Computed values

LaYIr2Zn (Pmmn), 2 + 2 superlattice; PBEsol; theoretical VBM–CBM gap: 0.00 eV
BaHInSn (P3m1, #156); r2SCAN+D3(BJ); theoretical VBM–CBM gap: 0.62 eV
AlGaNp (P6/mmm, #191), 1 + 1 superlattice; r2SCAN-L; theoretical VBM–CBM gap: 0.00 eV
TaSeS (Cm); optB88-vdW; theoretical VBM–CBM gap: 0.00 eV [expt.: TaSeS (1T, P-3m1): band gap = 0 eV (a metal, no gap)]